compound, theory, remark, transition-state energy relative to the separately adsorbed reactants [eV]
elementary step Ti(CH3)Cl3* + AlCl3* → Ti(CH3)Cl2* + AlCl4* on the Al-terminated (110) surface of γ-TiAl, r2SCAN+rVV10//rev-vdW-DF2, the same calculation in rev-vdW-DF2 missed its lab check; the slab's lower magnetic state isn't used; further bonds break past the saddle; the top lies below the separated reactants or products, 0.79